[r2SCAN meta-GGA] one additional La atom in an amorphous borosilicate network with four B atoms per 15 Si atoms, q = +3, average of the lowest-energy sites of the cells (remark: this method missed its lab check; the glass is a bond-switching model): distance from La to its nearest atom = 2.51 Å